DFT results

TiTaAlC in P$\bar{3}$m1, trigonal, Ga substitutional on Al, 1 of 8 replaced by optB86b-vdW → average DOS within approximately ±0.4 eV of the Fermi level 0.330 states/eV per atom